Computed values

TiVN2 in C2/m, monoclinic; r2SCAN (remark: doubtful: a missing or small moment may come from starting with too little spin, or none); density of states within about 0.4 eV of the Fermi level 0.565 states/eV per atom; highest zone-centre vibration of the computed cell 611.9 cm⁻¹
GeTe2 in I4/mcm, tetragonal; sX-LDA (remark: doubtful); density of states within about 0.4 eV of the Fermi level 0.222 states/eV per atom
WSe3 in Imma, orthorhombic; HSE06; density of states within about 0.4 eV of the Fermi level 0.431 states/eV per atom; highest zone-centre vibration of the computed cell 300.6 cm⁻¹
Nb6C3N2 in C2/m, monoclinic; WC; density of states within about 0.4 eV of the Fermi level 0.399 states/eV per atom
Ni2PdPt3Sb6 in R-3, rhombohedral; PBEsol; density of states within about 0.4 eV of the Fermi level 0.521 states/eV per atom; shear modulus (Hill average) 37.16 GPa; Young's modulus (Hill average) 101.9 GPa; highest zone-centre vibration of the computed cell 228.5 cm⁻¹; energy of mixing from NiPtSb2 and PdPtSb2 in the P-3m1 structure 9.611 meV/atom; Poisson's ratio (Hill average) 0.371
Zr2VMo3N6 in P312, trigonal; PBEsol; density of states within about 0.4 eV of the Fermi level 0.349 states/eV per atom; shear modulus (Hill average) 202.6 GPa; Young's modulus (Hill average) 502.2 GPa; elastic constant C11 507.6 GPa; elastic constant C12 201.8 GPa; elastic constant C13 187.3 GPa
GeSi5C5Sn in P3m1, trigonal, 20 GPa; GFN1-xTB (tight binding); density of states within about 0.4 eV of the Fermi level 0.091 states/eV per atom
HfCu4Zn in F-43m, cubic; HSE06; density of states within about 0.4 eV of the Fermi level 0.178 states/eV per atom